| Crystal | Space group | System | Method | Remark | Result |
|---|---|---|---|---|---|
| wurtzite gallium nitride | P6_3mc | Fe substitutional on Ga, charge 0, spin 5/2, about C3v symmetry, nucleus: Ga with 4 N at 1.95 Å, 3.18 Å from the atom with the most spin, mean of 3 alike | HSE | - | ⁶⁹Ga quadrupolar coupling constant CQ 2.20 MHz; EFG asymmetry parameter η 0.47; Voronoi spin population of the atom 0.009 electrons; Ns↑ − Ns↓ in the atom's PAW sphere 0.001 electrons; site-projected net spin of p character (PAW sphere) 0.005 electrons; d contribution to the site's PAW-sphere spin magnetisation 0.003 electrons |
| alpha-quartz silica | - | complex formed by a C substitutional on O and a Ga substitutional on Si, charge 0, spin 1/2, about C1 symmetry, nucleus: Ga with 2 O at 1.75 to 1.77 Å and 1 C at 1.89 Å, part of the defect, 1.89 Å from the atom with the most spin | HSE | - | ⁶⁹Ga quadrupolar coupling constant CQ 115 MHz; EFG asymmetry parameter η 0.22; Voronoi spin population of the atom 0.007 electrons; Ns↑ − Ns↓ in the atom's PAW sphere -0.012 electrons; site-projected net spin of p character (PAW sphere) -0.004 electrons; d contribution to the site's PAW-sphere spin magnetisation 0.015 electrons |
| beta-Ga2O3 | C2/m | C on O's site next to F on O's site, charge 0, spin 1/2, on the O site with 3 Ga at a mean 1.91 Å and the O site with 3 Ga at a mean 1.87 Å, about C1 symmetry, nucleus: Ga with 1 C at 1.87 Å and 3 O at 1.87 to 1.90 Å, 1.87 Å from the atom with the most spin | r2SCAN on HSE06 geometries | this charge is never the stable one | ⁶⁹Ga quadrupolar coupling constant CQ -42.2 MHz; Voronoi spin population of the atom 0.010 electrons |
| InGaZnO4 (IGZO) | P2/m | Tc substitutional on Ga, Ga and Zn ordered in rows, charge +2, spin 1, about Cs symmetry, nucleus: Ga with 4 O at 1.85 to 1.90 Å, 3.26 Å from the atom with the most spin | PBEsol on HSE06 geometries | - | ⁶⁹Ga quadrupolar coupling constant CQ 9.50 MHz; Voronoi spin population of the atom 0.009 electrons |